barium gallium oxide Ba<sub>10</sub>Ga<sub>4</sub>O (I222) by r2SCAN+rVV10 -> site magnetic moment (max.) 0.28 μ_B, magnetisation μ<sub>0M</sub> 0.04 T, unsigned degree of spin polarisation at E<sub>F</sub> 84 %, energy change from FM to the most stable non-FM ordering 7 meV per magnetic atom
Mg2C3 (Pnnm) by the study of doping limits (r2SCAN, against HSE06's band edges) -> n-type dopability limit below the conduction-band minimum (CBM) -0.35 eV, p-type dopability limit above the valence band edge 0.44 eV
LiHgAl3Si3O12 (P-3) by r2SCAN -> compression modulus 100 GPa
Rb3InSb2 (Ibam) by the study of doping limits (r2SCAN+rVV10, against HSE06's band edges) -> n-type dopability limit below the conduction-band minimum (CBM) -0.11 eV
Y2NiHfO6 (P21/c) by r2SCAN+U -> V/N 12.0 A^3/atom
CaLu5Sc5SiO18 (Pmc21) by r2SCAN0 -> formation enthalpy -3.74 eV atom⁻¹
AgPt2Se3 (P-3m1) by G0W0 with spin-orbit coupling -> theoretical energy gap 0.21 eV
BaNiAs<sub>2</sub>O<sub>7</sub> (P2<sub>1</sub>/c) by r2SCAN+U -> site magnetic moment (max.) 1.70 μ_B, magnetisation μ<sub>0M</sub> 0.00 T, energy change from FM to the most stable non-FM ordering -1 meV per magnetic atom